Calculated properties

Q: What does PET-OMat-S (machine-learned potential) give for tetragonal MnAl$_{2}$ (#123) (at the lattice parameters of MnGa$_{2}$)?
A: The lowest optical-branch frequency at the BZ center (negative for an imaginary mode) is 199.5 1/cm.